DFT results

We ran PET-OMat-S+D3(BJ) (machine-learned potential) on CdO2Zn (#8) (ε_biax = -2% in the (001) plane) and found that its strain energy per atom is 4.129 meV/atom and its avg. in-plane stress (+ = tension) is -2.362 GPa.

We ran CHGNet 0.3.0+D3(BJ) (machine-learned potential) on W3MoS3Se5 (P3m1) (-1.2% biaxial strain in the (0001) plane) and found that its strain energy per atom is 2.821 meV/atom and its avg. in-plane stress (+ = tension) is -2.076 GPa.